Computed values

Cu1 Mn1 Rh1 Se4 [#74] by r2SCAN -> PDOS(EF) of copper 3d orbitals per eV per atom of Cu 0.30, PDOS(EF) of manganese 3d orbitals per eV per atom of Mn 0.28, PDOS(EF) of rhodium 4d orbitals per eV per atom of Rh 0.24, PDOS(EF) of selenium 4p orbitals per eV per atom of Se 0.40
Al1 Ca2 Pt1 [#160] by r2SCAN+rVV10 -> PDOS(EF) of calcium 3d orbitals per eV per atom of Ca 0.43, PDOS(EF) of platinum 5d orbitals per eV per atom of Pt 0.20, PDOS(EF) of aluminum 3p orbitals per eV per atom of Al 0.97
Nb4 S8 Sb1 [#194] by r2SCAN -> PDOS(EF) of niobium 4d orbitals per eV per atom of Nb 0.73, PDOS(EF) of antimony 5s orbitals per eV per atom of Sb 0.010, PDOS(EF) of antimony 5p orbitals per eV per atom of Sb 0.13, PDOS(EF) of sulfur 3p orbitals per eV per atom of S 0.078
BaSbSe3 [P21/c] by r2SCAN+rVV10 -> PDOS(EF) of barium 5d orbitals per eV per atom of Ba 0.012, PDOS(EF) of antimony 5s orbitals per eV per atom of Sb 0.036, PDOS(EF) of antimony 5p orbitals per eV per atom of Sb 0.026, PDOS(EF) of selenium 4p orbitals per eV per atom of Se 0.062